Simulation summary

Na-Tl compound NaTl in No. 227, In_Tl defect, 12.5% In doping by DFT-PBEsol => lattice parameter a 7.454 Å, average of the 8 shortest interatomic distances from the doping site 3.213 Å, relative change in volume per atom -1.039 %
cadmium copper selenide (CdCuSe2) in No. 160, (11-20) face, 8.0 Å slab by DFT-PBEsol => electron work function 5.47 eV
Zn2SnGeN4 in No. 7 by PBE+D3(BJ) => average electron effective mass 0.11 mₑ
gallium selenide (GaSe) in No. 187, two-dimensional crystal, layer count 3 by PET-MAD-S 1.6+D3(BJ) (machine-learned potential) => cleaving energy 0.31 J/m^2
Y2PCl3 in No. 123, neutral V_P defect, vs. pure elements, 24 atoms/cell by DFT-PBEsol => formation energy E_f 1.71 eV
BaNCSCl in No. 11, (010) face, 11.4 Å slab by DFT-PBE (remark: doubtful: it includes the strain energy of another functional's geometry) => surface formation energy 0.24 J/m^2
HgZnSe2 in P3m1, (11-20) surface, 6.2 Å film by DFT-PBE (remark: doubtful: it includes the strain energy of another functional's geometry) => surface formation energy 0.14 J/m^2
B2NAs in Pm, neutral N-on-As antisite (site 1 of 3), 24-atom cell by r2SCAN+D3(BJ) => density of states within about 0.4 eV of the Fermi energy 0.147 states/eV per atom
potassium mercury phosphide (K4HgP2) in No. 166, Ba_K defect (9-fold site), 25% Ba doping, +0.8% biaxial strain in the (0001) plane by DFT-HSE06 (remark: doubtful) => total magnetization of the cell 0.481 Bohr magnetons, maximum local spin moment 0.039 Bohr magnetons
Hf2ZrTiO8 in P-42m by DFT-HSE06 => calculated largest spacing between adjacent energy levels near the Fermi level 5.135 eV, calculated E_LUMO − E_HOMO 5.135 eV
tin carbide (SnC) in No. 58, (001) face, 3.5 Å slab by DFT-PBEsol => ionization energy 4.24 eV
Sn2GeSi in No. 160, Sb_Sn defect (next to 1 Si and 3 Sn), 1/14 substitution by PW91 (remark: doubtful: it includes the strain energy of another functional's geometry) => substitution energy 0.12 eV